DFT results

pyridine adsorbed on amorphous Si3N4 with 4.3 NH2 and 4.3 NH per nm², adsorbed as the whole molecule, 0.86 per square nanometre by RPA@PBEsol//r²SCAN+rVV10 (remark: not checked against measurements; one small patch, and a learned potential made the glass; the surface is metastable, as it has a lower form) → adsorption energy (negative if bound) -0.54 eV
acetone adsorbed on bare RuO2(110), adsorbed as the whole molecule, 0.85 per square nanometre by rev-vdW-DF2 (remark: the same calculation in r2SCAN+rVV10 missed its lab check) → adsorption energy (negative if bound) -1.50 eV
Si-terminated MoSi2(10-11) slab (hexagonal bulk structure) with CH3I adsorbed by rev-vdW-DF2 (remark: this method missed its lab check on binding energies) → harmonic ΔG_ads at 200 °C, 10 Pa 0.59 eV, harmonic ΔG_ads at 300 °C, 10 Pa 0.80 eV, harmonic ΔG_ads at 400 °C, 10 Pa 1.01 eV
low-k organosilicate glass (SiCOH) with a 2:3 CH3:Si ratio (Si27C18O45H54 supercell), reaction Si-CH3 + HCl → Si-Cl + CH4 of one molecule with one Si-CH3 bond, attack at the Si of one SiO3C1 unit, 1.83 Å bond picked for low saddle-point energy, leaving C attached to 3 H and 1 Si at 111°, 111° and 111° to this bond by r²SCAN on r²SCAN+rVV10 geometries (remark: not checked against measurements; the glass is a bond-switching model) → reactant complex energy with respect to the isolated molecule and the empty glass 0.02 eV
hafnia (No. 29), substitutional Gd on the Hf site (GdHf) by DD-RSH-CAM (remark: this method missed its lab check; 4f levels left out) → trap level E_t − E_v (+/-) 1.39 eV, trap depth E_c − E_t (+/-) 5.71 eV
tetragonal P42/nmc Hf0.5Zr0.5O2 with B substituting 6.25% of the cation sites and charge-compensating vacancies on 1.56% of the O sites, relaxed lattice parameters and positions (zero stress), one Hf15Zr15B2O63 SQS, no configurational averaging by r²SCAN+rVV10 (remark: the tetragonal cell is distorted, and is tetragonal only on average) → CN_eff(O) 3.1, average bond distance of O to its bonded neighbors 2.062 Å
one Ti atom on free-standing monolayer 1H-MoS2 with two S vacancies, one in each face and as close as they can be, at 2% biaxial tension, where it lands, in a periodic sheet of 79 atoms by r²SCAN+rVV10 → highest occupied level relative to vacuum on the atom side -5.66 eV, lowest unoccupied level relative to vacuum on the atom side -4.57 eV
amorphous In-Ga-Zn oxide (In:Ga:Zn = 2:1:1), O atom (bonded to 2 In and 2 Zn at 2.04 to 2.21 Å), defect-free, quenched sample 6 by HSE06 on r²SCAN geometries (remark: such values missed their lab check; a learned potential made the glass; the sign means little, as η is near 1) → ¹⁷O quadrupole coupling C_Q (eQV_zz/h) -1.40 MHz
interstitial H near the interface of GeO2 on Ge(001), 6.3 Å into the Ge from interface 1, bonded to 2 Ge at charge +1, bonded to 1 Ge at charge -1 by DFT-HSE06 (remark: one site in one model; a metastable level; this method missed its lab check) → defect level (+1/0) above E_V of germanium 0.52 eV, (+1/0) charge transition level below the CBM of Ge 0.14 eV, thermodynamic charge-state transition energy (+1/0) measured from the valence band top of amorphous GeO2 4.05 eV, depth of the (+1/0) defect level below the conduction band edge of amorphous GeO2 1.14 eV
amorphous HfO2 sandwiched between Ti3AlC(001) electrodes, Ti atom (bonded to 2 O at 2.02 to 2.54 Å, 1 C at 2.14 Å and 3 Al at 2.76 to 3.12 Å; in the electrode's outer plane) in a stack by r²SCAN ΔSCF (remark: atoms' shifts narrowly missed their lab check; one small model of the interface; the stack's own moments are left out) → Ti 2p3/2 binding energy relative to the Fermi level, calibrated to one measured line 454.88 eV, Ti 2p CLS vs. mean BE inside the electrode 0.66 eV
a-WO3 with 4.1 OH/nm² (W native oxide model), reaction C2H5O* + H* → EtOH at a full inhibitor layer of ethanol (bound by EtOH + OH* → C2H5O* + H2O; 3.4 per nm²), slab cell with a surface area of 1.46 nm² by rev-vdW-DF2//r²SCAN+rVV10 (remark: r2SCAN+rVV10 missed its lab check on layers' densities and losses; may be too low, as electrons probably enter the slab's coarsely sampled conduction band; one patch of a glass that a learned potential made) → E_a 0.23 eV, reaction energy excluding product desorption 0.18 eV, reaction energy with products at infinite separation 1.94 eV, E_des of the gaseous product 1.76 eV
clean MgO(100), reaction Mg(tfac)2* + 2 H* (on O) → Mg vacancy holding 2 H + Mg(tfac)2(g) (tfac = trifluoroacetylacetonate) at a top Mg atom (originally bonded to 5 O), A = 1.41 nm² per surface cell by ωB97M-V//r²SCAN+rVV10 (remark: not checked against measurements; a state may be metastable; crowded by its periodic images) → energy cost of releasing the etch product from the surface into the gas phase 2.95 eV
H-transfer step from adsorbed CH3N(CH3)CH2C(CH2)O to the Cu(111) surface, CH3N(CH3)CH2C(CH2)O* → CH3N(CH3)CHC(CH2)O* + H* by harmonic transition-state theory on optB88-vdW//rev-vdW-DF2 (remark: the same calculation in rev-vdW-DF2 missed its lab check on barriers) → log10(k_1/s⁻¹), forward step, T = 200 °C 6.3, log10(k_1/s⁻¹), forward step, T = 300 °C 7.7, log10(k_1/s⁻¹), forward step, T = 400 °C 8.8, log10 of the backward rate constant in site⁻¹ s⁻¹ at 300 °C and unit coverages 9.6
ZnO (wurtzite), Al content 12.5% of cation sites, compensating cation vacancies 6.25% of cation sites, relaxed lattice parameters and positions (zero stress), one Zn39Al6O48 SQS, no configurational averaging by r²SCAN+rVV10 → average QTAIM atomic charge of Zn 1.29 e, average QTAIM atomic charge of Al 2.57 e, average QTAIM atomic charge of O -1.37 e
dissociation of adsorbed C2H2 into 2 adsorbed CH on the Ni/Si-terminated NiSi(111) surface by rev-vdW-DF2 (remark: not checked against measurements) → ΔE_r (each adsorbed species calculated separately) 0.19 eV
gaseous FeMe2, name: dimethyliron by ωB97M-V//ωB97X-D3(BJ) → C 2p contribution to the hole orbital after ionisation without geometry relaxation 88 %, C 2s contribution to the hole orbital after ionisation without geometry relaxation 7 %, r_rms of the orbital vacated on vertical ionisation 2.1 Å
near-interface V_O in a Hf0.5Zr0.5O2/SiO2/Si(001) heterostructure, 2.3 Å into the amorphous SiO2 from interface 3, the second interface of SiO2 with Hf0.5Zr0.5O2, at a site bonded to 2 Si, Fermi level at the VBM of Si, against O2 molecules by DFT-r2SCAN (remark: one site in one model; not checked against measurements) → ΔE_f, charge state 0 5.80 eV
gaseous c-C3H6, name: cyclopropane by B2GP-PLYP-D3(BJ)//ωB97X-D3(BJ) → vertical IE 10.84 eV, first adiabatic ionization energy 9.67 eV
OSG (SiCOH) with one methyl group per Si atom (modeled as Si22C22O33H66), reaction Si-O + H2O → Si-OH + H-O of one molecule with one Si-O bond, product, one typical site with d(Si–O) = 1.63 Å and ∠Si–O–Si = 148° before reaction, attacked Si bound to 3 O + 1 C, leaving O to 2 Si by r²SCAN+rVV10 (remark: the glass is a bond-switching model) → interatomic distance from the attacked Si center to the leaving-group O 3.28 Å, d(Si–O) between the attacked atom and the O from the molecule 1.63 Å, separation between the incoming molecule's O and the transferred H 3.08 Å, d(O_leaving–H_transferred) 0.97 Å
C_O in orthorhombic Hf0.5Zr0.5O2 between TiN(111) electrodes with 5.6 extra O per nm², d = 1.4 Å from the electrode's outermost plane, interface 1, 2 Hf + 3 Ti coordination, 6.3×10¹³ cm^-2 by DFT-HSE06 (remark: one site in one model; run without spin; not checked against measurements) → defect formation energy at the Fermi energy of the electrode relative to graphite and O2 molecules 3.27 eV
2H-aluminum nitride, substitutional C on the Al site (CAl), defect charge -1, C relaxes away from the ideal site by DFT-r2SCAN → carbon–nitrogen separation for the 4th closest N in the combined coordination environment of C and its unrelaxed site 3.11 Å, radial force constant for the 4th shortest C–N contact (counting N atoms neighbouring C or its unrelaxed site) -0.2 eV/Å²
methylated amorphous SiO2 (a model of SiOCH), with 2.8 Si-CH3 and 1.4 OH per nm², carrying the product of O-H* + Ru(PhEt)(Et-chd) → O-Ru(PhEt)(Et-chd·H)*, reaction Ru(PhEt)(Et-chd·H)* + H2 → RuH(PhEt)* + Et-chd·H2, 1.45 nm² cell, gas at 10 Pa by transition-state theory on optB88-vdW//r²SCAN+rVV10 (remark: not checked against measurements; a higher saddle may lie on the way; a lower path may exist; an unconfirmed saddle; its electronic state is in doubt; one patch of a glass that a learned potential made; the slab may have a lower form; with estimated vibrations) → log10 of the rate constant from the adsorbed state in s⁻¹ at 250 °C -2.9
amorphous InGaZnO_x (In/Ga/Zn molar ratio 1/2/1), Ga atom (neighbours O at 1.79, 1.81 and 1.86 Å; nearest metal Ga at 2.78 Å; 1.91 Å from the defect) at an O vacancy (charge +1; the missing O was bonded to 2 Ga and 1 Zn; nearest metals Ga at 1.9 Å, Zn at 1.9 Å, Ga at 1.9 Å, Ga at 3.1 Å and Ga at 3.3 Å) by HSE06 on r²SCAN geometries (remark: not checked against measurements; a learned potential made the glass; the structure isn't a minimum in HSE06; this method's Ga and In couplings were 30 to 70% too small in two measured radicals; the isotropic part lacks core polarization; this form is never the stable one in HSE06) → A_iso(⁶⁹Ga) 476 MHz, principal value of A(⁶⁹Ga) with the smallest magnitude 440 MHz, principal ⁶⁹Ga HFCC (middle in magnitude) 443 MHz, principal ⁶⁹Ga HFCC (largest in magnitude) 543 MHz
titanium monocarbide (No. 225), substitutional Au on the C site (AuC), Δμ_i ≤ 0 and vacancy E_f ≥ 0 as the only bounds on the rich limits, no limits from other compounds by PBEsol on r²SCAN geometries (remark: not checked against measurements) → Au impurity formation energy in the Ti-rich limit, referenced to bulk Au 4.19 eV, Au impurity formation energy in the C-rich limit, referenced to bulk Au 4.86 eV